Within MACE-MPA-0 (machine-learned potential), Mg3Sn3Se2Te4 (No. 12) is found to have an atomic volume of 28.3 A^3/atom.

KInCl3 (No. 148) was studied in SevenNet-l3i5 (machine-learned potential), where its elastic stiffness constant C44 equals 5.31 GPa, its VRH Poisson's ratio equals 0.360, its longitudinal sound speed in the polycrystalline material equals 2.839 km s⁻¹, its shear sound speed (polycrystalline) equals 1.329 km s⁻¹ and its ΘD (elastic) equals 139.6 K.

Within HSE06+D3(BJ), CH3GeNO (Pnma) is found to have a theoretical direct gap Eg,dir of 6.492 eV and a hole conductivity effective mass (directional harmonic mean) of 2.486 m0.

Within r²SCAN, TbPdAl5 (No. 123) is found to have a net spin moment of 0.85 μ_B/atom.

Within r²SCAN, NiPtAg4Cu10 (No. 6) (+3% [001] uniaxial strain, lateral dimensions fixed) is found to have a density of electronic states g(E) within roughly 0.4 eV on either side of the Fermi level of 0.382 states/eV per atom, an E_strain of 8.136 meV per atom and a uniaxial stress σ (positive in tension) of 6.327 GPa.

Within r²SCAN+D4+SOC, Mg8SeTe7 (No. 25) is found to have an atomic volume of 32.4 A^3/atom.

Nb10FeCo (No. 139) was studied in r²SCAN, where its net spin moment equals 0.13 μ_B/atom.

CaOF (No. 12) (+3.6% biaxial strain in (001), no Poisson relaxation) was studied in HSE, where its mean NN distance equals 2.085 Å, its shortest Ca–neighbor distance in the first coordination shell equals 2.367 Å and its maximum first-shell bond length around calcium equals 2.514 Å.

CuSnZn2O4 (No. 10) was studied in GGA-PBEsol, where its density of electronic states g(E) within roughly 0.2 eV on either side of the Fermi level equals 0.170 states/eV per atom.

Sn2BiNbO6 (No. 146) (uniaxial [11-20] strain of +4.5%) was studied in LDA, where its hole conductivity effective mass (directional harmonic mean) equals 0.628 m0.

CrAs2Se6 (No. 146) was studied in rev-vdW-DF2, where its net spin moment equals 0.23 μ_B/atom.

Within GGA-PBEsol, WAg2Ni2 (No. 12) is found to have a density of electronic states g(E) within roughly 0.2 eV on either side of the Fermi level of 0.357 states/eV per atom.

Within r²SCAN, hcp Al is found to have an incompressibility of 88 GPa. When Al (Fm-3m) is measured, the bulk modulus is 70 GPa (typical value).

TiPtPb (No. 216) was studied in HSE, where its ρ equals 12.16 g/cm^3, its mean NN distance equals 2.712 Å, its a equals 6.264 Å and its average Ti-site bond length (4 nearest neighbors) equals 2.712 Å.

Within PET-OMAD-S (machine-learned potential), Ta2Nb2MoP5 (No. 187) (ordered P-6m2 structure with 20% unlike-atom pairs) is found to have a ΘD (elastic) of 468.7 K.

CrInTe4 (No. 10) (uniaxial [010] strain of -4.5%) was studied in GGA-PBEsol, where its atomic volume equals 26.7 A^3/atom.

LiTaO3 (No. 65) was studied in EV93, where its theoretical direct gap Eg,dir equals 3.227 eV. In the lab, LiTaO3 (R3c) shows a smallest direct gap of 4.9 eV (298 K).

Within MACE-MPA-0 (machine-learned potential), MnIn (No. 123) is found to have an elastic stiffness constant C44 of 50.35 GPa, a VRH Poisson's ratio of 0.282, a longitudinal sound speed in the polycrystalline material of 3.797 km s⁻¹, a shear sound speed (polycrystalline) of 2.091 km s⁻¹ and a ΘD (elastic) of 265.9 K.

Mg2Y3Sn (No. 164) was studied in AM05, where its density of electronic states g(E) within roughly 0.2 eV on either side of the Fermi level equals 0.737 states/eV per atom.

Within HSE, Hf2VW3 (No. 123) is found to have a density of electronic states g(E) within roughly 0.2 eV on either side of the Fermi level of 1.020 states/eV per atom.

SrRuTeO6 (P312) was studied in HSE, where its largest local magnetic moment (spin contribution) equals 1.582 μB.

LiAgAl2Se4 (No. 121) was studied in GGA-PBEsol, where its atomic volume equals 23.3 A^3/atom.

Within rev-vdW-DF2, Si3N (No. 65) is found to have an atomic volume of 32.6 A^3/atom.

Ti3Ni (No. 223) was studied in GGA-PBEsol, where its formation energy per atom equals -0.22 eV atom⁻¹.

Within GGA-PBEsol, Ta2Nb2C5 (No. 8) ((001) plane strained biaxially by -2.4%) is found to have a theoretical energy band gap of 0.00 eV.

RbKAgAs (No. 11) was studied in PET-OMat-S (machine-learned potential), where its lowest ω_opt(Γ) (< 0 if imaginary) equals 49.99 cm^-1.

Within HSE, Nb3Cr (No. 12) is found to have an atomic volume of 16.3 A^3/atom.

BiSbSe3 (P21/m) was studied in GW (G0W0@r²SCAN), where its theoretical energy band gap equals 0.86 eV.

Ba2In5Al3 (No. 115) ((001) plane strained biaxially by +1.5%) was studied in r²SCAN (remark: doubtful), where its density of electronic states g(E) within roughly 0.2 eV on either side of the Fermi level equals 0.325 states/eV per atom.

WAl5 (No. 155) ((10-10) plane strained biaxially by +2%) was studied in EAM (force field), where its atomic volume equals 17.4 A^3/atom.

LiAgAlInS4 (No. 82) (shear strain of +0.75% between the [001] and [100] directions) was studied in r²SCAN, where its effective mass of electrons equals 0.30 m0.

Within r²SCAN, Sn3Ga (No. 221) (using the Cu3Ga cell parameters) (remark: doubtful) is found to have an average Fermi velocity of 14.69 10⁵ m/s.